{"formula": "AlIn3GeO8", "sg": "Cm", "xc": "DD-r2SCANH", "theoretical band gap [eV]": 4.13}